1. ordered Na0.25Li1.75O (Cm, No. 8), +1% biaxial strain in the (010) plane: PBEsol average electron effective mass 0.65 m_e
2. Pb2ZrSnO6 (Pmm2, No. 25): PBEsol hole conductivity effective mass (directional harmonic mean) 0.679 m_e
3. silver chromium disulfide (R3m, No. 160), spins alternating (10-10) planes: PBEsol magnetic moment 0.00 μB per atom
4. ZrMoCN (P3m1, No. 156), +3% shear strain between [0001] and [11-20]: PBEsol density of states N(E) averaged over approximately E_F ± 0.2 eV 0.690 states/eV per atom, average electron speed at the Fermi level 3.245 10⁵ m/s, elastic strain energy 5.465 meV/atom, stress in shear 5.045 GPa
5. Mg2ZnO3 (P-3m1, No. 164), -3.6% uniaxial strain along [0001]: PBE calculated lowest direct bandgap 3.195 eV
6. cesium fluoride, ultrathin sheet: HSE06 calculated lowest direct bandgap 5.905 eV
7. ordered Na0.5Li0.5I3O8 (P-4, No. 81), +1.6% biaxial strain in the (100) plane, other dimensions held: PBE (remark: doubtful: the cell may not be fully relaxed) elastic strain energy 1.139 meV/atom, average of the two in-plane principal stresses (tension taken as positive) 0.614 GPa
8. TiGeSi (F222), -3% uniaxial strain along [001]: PBE largest Si–ligand distance in the first coordination shell 2.873 angstrom, mean transverse strain ε_trans 0.647 %
9. ScAl3N4 (Pm-3m), +1% uniaxial strain along [110]: PBEsol atomic volume 9.2 Å^3/atom
10. In2AlNSb2 (Imm2, No. 44): PBEsol E_form -0.05 eV atom⁻¹
11. TaRu3 (Pm-3m, No. 221): PET-MAD-S 1.6 (machine-learned potential) atomic volume 14.6 Å^3/atom
12. copper scandium oxide (P4/mmm, No. 123): rSCAN (remark: doubtful: it includes the strain energy of another functional's geometry) E_form -2.06 eV atom⁻¹